{"formula": "GaAlSb2", "sg": "P-4m2", "case": "bismuth on the aluminum site, ordered phase of the alloy", "xc": "DD-RSH-CAM", "lowest stable charge [e]": 0.00}
{"formula": "reaction MoOF4(g) + 3/16 chd(g) → Mo(s) + 1/8 CF4(g) + CF2O(g) + 3/2 HF(g)", "case": "chd: 1,3-cyclohexadiene", "xc": "ωB97M(2) with measured sublimation enthalpies", "remark": "the same calculation in ωB97M-V missed its lab check", "reaction enthalpy at 298 K [eV]": 1.98}
{"formula": "α-GaN", "case": "(Mn_Ga–Vac_Ga) defect complex, charge +2, spin 5/2, about Cs symmetry, nucleus: Ga with 4 N at 1.93 to 1.94 Å, 4.53 Å from the atom with the most spin, mean of 2 alike", "xc": "PBEsol on HSE06 geometries", "remark": "a state with opposed spins is lower; the ground state is unsure; not a gapped ground state in this method", "quadrupole coupling eQVzz/h of ⁶⁹Ga [MHz]": 8.33, "net spin on the atom (in its Voronoi cell) [electrons]": 0.000}
{"formula": "product complex for the gas-phase ligand-exchange reaction RuO(CH3)2F2 + Al(CH3)3 → RuO(CH3)3F + Al(CH3)2F", "case": "singlet", "xc": "ωB97X-D3(BJ)", "Ru-F distance (bond that the reaction breaks) [Å]": 2.42, "Ru-F Mayer bond order (bond that the reaction breaks)": 0.21, "Al-C distance (bond that the reaction breaks) [Å]": 3.38, "Al-C Mayer bond order (bond that the reaction breaks)": 0.00, "Ru-C distance (bond that the reaction forms) [Å]": 2.06, "Ru-C Mayer bond order (bond that the reaction forms)": 1.02}
{"formula": "Al2Pt", "sg": "Fm-3m, cubic", "case": "Cd diffusing by the vacancy mechanism, on Al's site, paired with a vacancy of Al, rich limits set by the pure elements or spontaneous vacancies, ignoring other compounds", "xc": "optB86b-vdW on r2SCAN geometries", "remark": "the same calculation in r2SCAN missed its lab check; diffusion in real samples may be far faster", "activation energy of diffusion with equilibrium vacancies (Pt-rich) [eV]": 1.77, "activation energy of diffusion with equilibrium vacancies (Al-rich) [eV]": 3.10}
{"formula": "La,H-codoped t-HfO2 (P42/nmc) with 6.25% La on the cation sublattice and 3.12% H on the anion sublattice", "case": "stress-free, one quasi-random Hf30La2O62H2 cell", "xc": "DFT-PBEsol", "remark": "the same calculation in r2SCAN+rVV10 missed its lab check; the tetragonal cell is distorted, and is tetragonal only on average", "mean static permittivity (at fixed strain)": 38.2, "lowest principal static permittivity (at fixed strain)": 29.8, "middle principal static permittivity (at fixed strain)": 39.6, "highest principal static permittivity (at fixed strain)": 45.2}
{"formula": "amorphous Ta2O5 with 4.7 OH per nm²", "case": "C atom (in C5H16NSi, which has no bond to the surface; bonded to 3 H and N; C-N 1.49 Å) of reacted SiMe3(NMe2) (turned into C5H16NSi (with H from the slab, with no bond to the surface)), coverage 0.79 per nm²", "xc": "PBEsol ΔSCF on r2SCAN+rVV10 geometries", "remark": "its lab check passed, but had no case like this; one small patch, and a learned potential made the glass; the surface is metastable, as it has a lower form; other products may be lower", "core-level C 1s binding energy (from the vacuum level of the adsorbate-free surface, calibrated to one measured line) [eV]": 290.95}
{"formula": "interstitial H near the interface of Al2O3 on cation-terminated In0.5Ga0.5As(001)", "case": "0.4 Å into the amorphous Al2O3 from interface 1, the upper cation-terminated (001) face of In0.5Ga0.5As against Al2O3, bonded to 1 O at charge +1, bonded to 1 In at charge -1", "xc": "DFT-HSE06", "remark": "one site in one model", "net spin moment (charge state +1) [μB]": 0.00, "length of the H atom's shortest bond, to O (charge state +1) [Å]": 0.973, "intrinsic atomic orbital (IAO) charge of the H atom (charge state +1) [e]": 0.38}
{"formula": "non-crystalline Ga-Zn oxide of metal composition Ga:Zn = 2:1", "case": "O atom (bonded to 1 Ga and 2 Zn at 1.80 to 1.94 Å), defect-free, quenched sample 6", "xc": "HSE06 on r2SCAN geometries", "remark": "such values missed their lab check; a learned potential made the glass", "quadrupole coupling C_Q of ¹⁷O [MHz]": 5.99}
{"formula": "TiSi2", "sg": "Cmcm, orthorhombic", "case": "suspended 0.78 nm diameter [100]-oriented nanowire, 12 atoms per repeat, as Ti4Si8", "xc": "RPBE on rescaled r2SCAN geometries", "density of states at the Fermi level [states/(eV atom)]": 0.596}
{"formula": "CH2C(CH)O* → CH2C(C)O* + H* on Al/Ru-terminated RuAl(110)", "xc": "rev-vdW-DF2", "remark": "not checked against measurements", "reaction energy (each species adsorbed separately) [eV]": -0.01}
{"formula": "borosilicate glass (BSG) with 4 B atoms per 15 Si atoms (Si30B8O72 cell)", "case": "reaction Si-O + H2 → Si-H + H-O of one molecule with one Si-O bond, at one 1.62 Å bond picked for a low transition state, with the attacked Si bonded to 4 O, and the leaving O to 1 B and 1 Si at an angle of 136° to the bond", "xc": "rev-vdW-DF2 on r2SCAN+rVV10 geometries", "remark": "the same calculation in r2SCAN+rVV10 missed its lab check on reaction energies; the glass is a bond-switching model", "reaction energy (from the free gas and the empty glass, negative if favourable) [eV]": 0.78}
{"formula": "Al3InAs4", "sg": "P-43m, cubic", "case": "Cu_In center, an ordered alloy", "xc": "DFT-HSE06", "remark": "this method missed its lab check", "highest stable charge [e]": 0.00, "lowest stable charge [e]": -2}
{"formula": "fluorine substituting for oxygen in amorphous InGaZnO4", "case": "at an O site originally bonded to Ga at 1.83 Å, Zn at 1.93 Å, Zn at 1.96 Å", "xc": "DD-PBE0", "remark": "a learned potential made the glass; not checked against measurements; one site in one model; includes a lasting rearrangement of the glass", "reaction energy of filling the O vacancy (negative if favourable) (from ½F2, charge 0 when empty and +1 when filled, Fermi level at the conduction band minimum) [eV]": -4.44, "reaction energy of filling the O vacancy (negative if favourable) (from ½F2, charge +2 when empty and +1 when filled, Fermi level at the conduction band minimum) [eV]": -4.62}
{"formula": "surface reaction PtI(ads) → Pt(ads) + I(ads) on Pt(111)", "xc": "harmonic transition-state theory on RPBE//rev-vdW-DF2", "log10 of the forward rate constant in s⁻¹ (200 °C)": 7.2, "log10 of the forward rate constant in s⁻¹ (300 °C)": 8.1, "log10 of the forward rate constant in s⁻¹ (400 °C)": 8.7, "log10 of the backward rate constant in s⁻¹ (300 °C, per site at unit coverages)": 10.3}
{"formula": "α-cristobalite SiO2(101) with a single-silanol density of 4.9 nm⁻²", "case": "reaction O-BH2* + NH3 → O-BH(NH2)* + H2 (co-reactant's ligand exchange; following O-H* + BH3 → O-BH2* + H2; the grafted B is bonded to one O of the surface), 1.63 nm² cell", "xc": "transition-state theory on HSE06-D3(BJ)//r2SCAN+rVV10 with a ωB97M-V cluster correction", "remark": "r2SCAN+rVV10 missed its lab check on barriers", "log10 of the rate of crossing the barrier in s⁻¹ (from the gas at 1 Torr, per free site, 300 °C)": 0.4, "log10 of the rate of crossing the barrier in s⁻¹ (from the gas at 1 Torr, per free site, 400 °C)": 0.4, "log10 of the rate constant of crossing the barrier in s⁻¹ (from the adsorbed state, 100 °C)": -3.3, "log10 of the rate constant of crossing the barrier in s⁻¹ (from the adsorbed state, 200 °C)": 0.0, "log10 of the rate constant of crossing the barrier in s⁻¹ (from the adsorbed state, 300 °C)": 2.1, "log10 of the rate constant of crossing the barrier in s⁻¹ (from the adsorbed state, 400 °C)": 3.6}
{"formula": "polar orthorhombic HfO2 (space group Pca2_1) with 3.12% of the cations replaced by Y and 3.12% by P", "case": "stress-free, one quasi-random Hf30YPO64 cell", "xc": "r2SCAN+rVV10", "remark": "not checked against measurements", "Hill bulk modulus [GPa]": 211, "Hill shear modulus [GPa]": 107}
{"formula": "aluminum vacancy near the Al2O3/Al0.25Ga0.75N(0001) interface", "case": "3.4 Å into the Al0.25Ga0.75N from interface 1, the Ga face, (0001), of Al0.25Ga0.75N against Al2O3, at a site bonded to 4 N", "xc": "DFT-r2SCAN", "remark": "one site in one model; the same calculation in HSE06 missed its lab check", "transition level above valence band of Al0.25Ga0.75N (0/-1) [eV]": 0.91, "transition level above valence band of Al0.25Ga0.75N (-1/-2) [eV]": 1.39, "transition level above valence band of Al0.25Ga0.75N (-2/-3) [eV]": 1.99}
{"formula": "Hf0.25Zr0.75O2:Ge (Pca2₁, Ge on 3.12% of cation sites)", "case": "stress-free, one quasi-random Zr24Hf7GeO64 cell, uniform polarization reversal through the tetragonal structure", "xc": "DFT (LDA)", "remark": "not checked against measurements", "switching barrier [meV per formula unit]": 30.0, "energy of the reversed state relative to the start, with the dopants left in place [meV per formula unit]": 0.2, "spontaneous polarization (half the charge switched along c) [μC/cm²]": 52.6}
{"formula": "4H-SiC", "case": "defect pair of a vanadium atom occupying a Si lattice site and a Si vacancy defect, 4H polytype, charge -1, spin 1, on the hexagonal site of Si and the quasi-cubic site of Si, about Cs symmetry, nucleus: C with 3 Si at 1.84 Å, with the most spin", "xc": "r2SCAN on HSE06 geometries", "remark": "in a test radical the isotropic part was over 25% off the all-electron value", "isotropic ¹³C hyperfine coupling a [MHz]": 85.3, "axial ¹³C hyperfine coupling b (A∥ = a + 2b) [MHz]": 26.8}
{"formula": "amorphous In-Ga-Zn oxide (In:Ga:Zn = 1:2:1)", "case": "O atom (bonded to 3 Ga and 1 Zn; to 3 Ga without the defect; 3.24 Å from the defect) at an O vacancy (charge 0; the missing O was bonded to 1 In and 2 Ga; nearest metals Ga at 1.6 Å, In at 1.9 Å, Ga at 2.4 Å, Zn at 2.8 Å and In at 3.6 Å)", "xc": "DFT-r2SCAN", "remark": "such values missed their lab check; a learned potential made the glass", "quadrupole coupling C_Q of ¹⁷O [MHz]": 4.80, "field-gradient asymmetry η": 0.75}
{"formula": "initially unpassivated rhodium (100) surface with iodine adsorbed to an areal density of 0.9 atoms/nm²", "case": "reaction I(g) → I(surface), 1.15 nm² cell", "xc": "r2SCAN+rVV10", "remark": "this method missed its lab check; its electronic state is in doubt", "mean reaction energy (from zero up to this coverage) [eV]": -4.11}
{"formula": "gaseous TePhCl⁺", "case": "doublet, cation of: chloro(phenyl)tellurium", "xc": "ωB97X-D3(BJ)", "Te-C distance (center to ligand) [Å]": 2.029, "Te-Cl distance [Å]": 2.254, "C-Te-Cl angle [degrees]": 100}
{"formula": "TiRu", "sg": "Pm-3m, cubic", "case": "Os diffusing by the vacancy mechanism, on Ru's site, paired with a vacancy of Ru", "xc": "DFT-r2SCAN", "remark": "not checked against measurements; activation energies built on it missed their lab check", "migration barrier (in all three dimensions) [eV]": 5.24, "top of the highest hop in which the guest moves (above the lowest guest-vacancy pair) [eV]": 5.24}